Simulation summary

[r²SCAN] MgCd2STe2 in No. 5 (remark: doubtful): mean atomic volume = 27.8 Å^3/atom
[SevenNet-l3i5 (machine-learned potential)] ordered Ba0.5Sr0.25Ca0.25Se in No. 10: E_form = -2.03 eV atom⁻¹
[GGA-PBEsol] ordered Sc2Hf0.5Ti0.5In3 in No. 139: θD from the mean sound velocity = 312.1 K
[r²SCAN] Zr4Al5B3 in No. 187 (remark: doubtful: the cell and its end members may not have kept one structure): ΔE_mix vs. P6/mmm ZrB2 and P6/mmm ZrAl2 = 272.1 meV per atom
[r2SCAN+rVV10] Heusler Co2MnSb, at 3 GPa: density of states within about 0.2 eV of the Fermi energy = 0.191 states/eV per atom, Fermi velocity averaged over the Fermi surface = 8.353 10⁵ m/s, spin polarisation in the vicinity of the Fermi level = 99.92 %, max. atomic spin moment ms = 3.622 μ_B
[MACE-MPA-0+D3(BJ) (machine-learned potential)] Hf2ZrS4Se2 in Cm: incompressibility = 39 GPa
[r²SCAN] Zn4S3O in No. 186: mean κ_lat (T = 300 K) = 20.20 W/mK, κ_lat ⊥ c at room temperature = 19.45 W/mK, c-axis lattice thermal conductivity at room temperature = 21.71 W/mK, average lattice thermal conductivity of the isotopically pure crystal at room temperature = 21.14 W/mK
[SevenNet-l3i5 (machine-learned potential)] In2GaAl2As5 in I-4m2: elastic stiffness coefficient c44 = 32.97 GPa, Poisson's ratio (Voigt–Reuss–Hill average) = 0.293, HV (empirical estimate) = 4.125 GPa, vL (polycrystal) = 4.487 km s⁻¹, transverse wave speed cT in a polycrystalline solid = 2.426 km s⁻¹, θD from the mean sound velocity = 271.9 K